{"compound": "tetragonal rutile SnO2", "system": "substitutional Cd impurity at the Sn site, M_tot = 2 μ_B at q = 0, M_tot = 1 μ_B at q = -1", "method": "DD-r2SCAN", "remark": "such values missed their lab check", "emission linewidth at 0 K for electron capture by the 0 charge state [eV]": 0.43, "FWHM at 0 K of the luminescence from hole capture by a centre of charge -1 [eV]": 0.44}